Simulation summary

We ran PBEsol ΔSCF on r²SCAN+rVV10 geometries on a surface Ru atom (bonded to 6 Al and 4 Ru, and to Br of the adsorbate; 0.1 Å above the adsorbate-free surface's top heavy atom; one of 4 alike) beside reacted Br2 (split into 2 × Br (on Ru)) on bare RuAl(110) (coverage 1.00 per nm²) (remark: its lab check passed, but had no case like this; other products may be lower) and found that its Ru 3d5/2 core-level shift with respect to the substrate line is 0.08 eV.